PBEsol+D3(BJ) gives a (100) slab of tetragonal Na₂TlPO₄ [I4̄2m, no. 121] (5.6 Å thick) an ionization potential (IP) of 5.09 eV.